r2SCAN gives ScPd<sub>7</sub>Sb<sub>2</sub> [I4/mmm] a resistivity times mean free path along worst axis of 22.1 ×10⁻¹⁶ Ω m².
r²SCAN+rVV10 predicts that Ba2Eu2BiSbO [I4mm] has a resistivity times mean free path along worst axis of 867 ×10⁻¹⁶ Ω m² and a spin polarisation of current of -50 %.
r2SCAN predicts that RhCu<sub>14</sub>Zn [Amm2] has a resistivity times mean free path along worst axis of 15.6 ×10⁻¹⁶ Ω m².
r2SCAN predicts that Sr<sub>3</sub>CuGe<sub>3</sub> [C2/m] has a resistivity times mean free path along worst axis of 159 ×10⁻¹⁶ Ω m².
r2SCAN gives La<sub>3</sub>Au<sub>4</sub>Zn<sub>2</sub> [Amm2] a resistivity times mean free path along worst axis of 18.0 ×10⁻¹⁶ Ω m².
r2SCAN predicts that ordered Sr<sub>1.5</sub>Ca<sub>1.5</sub>Ga<sub>2</sub> [Amm2] has a resistivity times mean free path along worst axis of 36.6 ×10⁻¹⁶ Ω m² and a spin polarisation of current of 9 %.
r2SCAN gives PdPt<sub>2</sub>Ag [P4/mmm] a resistivity times mean free path along worst axis of 7.42 ×10⁻¹⁶ Ω m².
r2SCAN gives Zr<sub>3</sub>Ni<sub>2</sub>AuZn<sub>3</sub> [P-62m] a resistivity times mean free path along worst axis of 28.2 ×10⁻¹⁶ Ω m².